With PBEsol on HSE06 geometries, we obtain for Cl on the O site neighboring Al on the Zr site in baddeleyite (zirconium(IV) oxide) (charge -1, spin 1/2, on the O site with 3 Zr at a mean 2.09 Å, about C1 symmetry, nucleus: Zr with 6 O at 2.11 to 2.29 Å and 1 Cl at 2.52 Å, with the most spin) (remark: hardly checked against measurements for such a metal; much of the isotropic part may be the PAW potential's error; the isotropic part is numerically unsure by about 3 MHz; the orbital term is left out, and may be large; the isotropic part lacks core polarization) a ⁹¹Zr isotropic hyperfine coupling constant of 33.4 MHz.